DFT results

r2SCAN on r2SCAN+rVV10 geometries gives intact adsorbed Ga(tBu)3 on α-cristobalite SiO<sub>2</sub>(101) with 4.9 Q³ silanols/nm² (surface coverage 0.61 nm⁻²) an adsorbate-induced vacuum level shift relative to the adsorbate-free surface of 0.06 eV. rev-vdW-DF2 predicts that the reaction Al(C2H5)2(Cp)* → Al(C2H5)2* + (Cp)* on Al-terminated Ni2Al3(10-11) (remark: the barrier may be too low, as DFT didn't follow the whole path) has a breaking Al-C bond distance at the TS of 2.74 Å, a magnitude of the imaginary vibrational wavenumber at the saddle point, slab kept rigid of 63 cm-1, a net charge on the adsorbate at the saddle point (Bader partitioning) of -1.81 e and a zero-point energy correction to the forward activation energy of 0.01 eV.